Mg1 Pb1 S2 (space group R-3m), Ga dopant on a Pb site, 1 in every 16 substituted by r²SCAN -> cell parameter a 3.911 Å, c 19.78 Å, average distance from the dopant site to its 6 nearest neighbors 2.871 Å, change in average atomic volume -0.939 %
Se1 Sn1, Ga dopant on a Sn site in a sheet, 1 in every 18 substituted by BLYP -> E_vac − E_F 3.82 eV